Simulation summary

* alpha-cristobalite SiO2 (101) surface carrying 4.9 × 10¹⁴ single silanols/cm², band of the Si-O stretch of O bonded to Hf and Si (mixed with the bend of OH bonded to Hf and Si; one mode per cell) at the reacting site after the step O-HfCl2(OH)* + H2O → O-HfCl(OH)2* + HCl (earlier: HfCl4 binds at O-H and loses Cl as HCl, then H2O replaces the grafted group's Cl with OH, releasing HCl), cell area 1.6 nm²: r2SCAN+rVV10 (remark: not checked against measurements; the product may have lower forms) infrared intensity (per cell, field normal to the surface) 56 km/mol